Computed values

ErIr3B2 (P6/mmm), holes
functional: HSE06 hybrid DFT
absolute Seebeck coefficient S(T = 300 K) at doping level N = 1e+18 cm⁻³: -4 uV/K
absolute Seebeck coefficient S(T = 300 K) at doping level N = 1e+19 cm⁻³: -4 uV/K
absolute Seebeck coefficient S(T = 300 K) at doping level N = 1e+20 cm⁻³: -4 uV/K
absolute Seebeck coefficient S(T = 300 K) at doping level N = 1e+21 cm⁻³: -4 uV/K

CsLiIrF6 (P312)
functional: r2SCAN meta-GGA
absolute local spin moment on Ir including SOC: 0.03 μB
total spin magnetic moment with spin-orbit coupling: 0.06 μB per formula unit

Sc$_{5}$Cu$_{4}$Au (P4/mmm), 197Au Mössbauer resonance
functional: r2SCAN meta-GGA
Au quadrupole splitting: -1.22 mm/s
principal component of the electric field gradient at the gold site: -11.5 ×10²¹ V/m²
asymmetry parameter η of the Au EFG tensor: 0.00

CrPdPt$_{4}$ (Pmmm)
functional: r2SCAN with spin–orbit coupling
local orbital moment on Cr for spin quantisation along the a axis: 0.122 μB
μ$_{orb}$ of Cr (spins ∥ b): 0.073 μB

rhombohedral LaAlO$_{3}$ (R$\bar{3}$c), V$_{Al}$
functional: PBE0
remark: the host may rearrange around v_Al(+1)
transition level ε(0/+1) measured from the VBM: 1.09 eV

Ba$_{4}$NiAu (C2/c)
functional: r2SCAN meta-GGA
principal component of the electric field gradient at the gold site: 7.03 ×10²¹ V/m²
asymmetry parameter η of the Au EFG tensor: 0.44

AgIrCl2F4 (C2/m, No. 12), Ir-193 Moessbauer spectrometry
functional: r2SCAN meta-GGA
Ir quadrupole splitting: -3.77 mm/s
principal component of the electric field gradient at the iridium site: -23.5 ×10²¹ V/m²
asymmetry parameter η of the Ir EFG tensor: 0.48

HfCo$_{4}$Zn$_{8}$ (I4/mmm)
functional: r2SCAN with spin–orbit coupling
μ$_{orb}$ of Hf (spins ∥ c): -0.016 μB
local orbital moment on Hf for spin quantisation along the a axis: -0.020 μB